Simulation summary

AlCpCl adsorbed on Al-terminated NiAl(100) was studied in optB88-vdW//rev-vdW-DF2 (remark: the same calculation in rev-vdW-DF2 missed its lab check; an adsorbate's ring lies on the surface, and has nearly left its metal), where its E_f (vs. Al(s), CH4(g), HCl(g), H2(g)) equals 1.98 eV. Within B3LYP-D4/C-PCM with no outer waters, the [Sn(C6H6O7)(H2O)] species in an aqueous medium (distorted seesaw, singlet, ligand bound by 1 alcohol OH and 2 carboxyl O, protonated at carboxyl O and coordinated alcohol O; ligand, in any protonation state: citrate) is found to have a shortest Sn–O(carboxyl) bond length of 2.178 Å, a longest bond distance between Sn and a carboxyl O of the ligand of 2.200 Å, a Sn–OH bond length to the ligand's alcohol group of 2.381 Å and a Sn–O(water) bond distance of 2.485 Å.